{"compound": "tetragonal Pt6ZnSn", "space_group": "P4/mmm", "method": "r2SCAN meta-GGA", "average Pt Bader charge [e]": -0.34, "average Zn Bader charge [e]": 0.80, "average Sn Bader charge [e]": 1.24}
{"compound": "tetragonal ordered SrRuGe0.5Si0.5", "space_group": "P4mm", "method": "r2SCAN meta-GGA", "average Sr Bader charge [e]": 1.28, "average Ru Bader charge [e]": -0.83, "average Ge Bader charge [e]": -0.67, "average Si Bader charge [e]": -0.24}
{"compound": "cubic Fr2LiBiBr6", "space_group": "Fm-3m", "method": "r2SCAN+rVV10", "average Fr Bader charge [e]": 0.87, "average Li Bader charge [e]": 0.91, "average Bi Bader charge [e]": 1.54, "average Br Bader charge [e]": -0.70}
{"compound": "trigonal ScPd2AgGa2", "space_group": "P-3m1", "method": "r2SCAN meta-GGA", "average Sc Bader charge [e]": 1.63, "average Pd Bader charge [e]": -0.90, "average Ag Bader charge [e]": -0.19, "average Ga Bader charge [e]": 0.18}